According to PBEsol, Si: the Si(001) surface with 1 P and 2 H added, and 2 Si removed, structure 4670b8 has an energy relative to the initial configuration of -0.30 eV.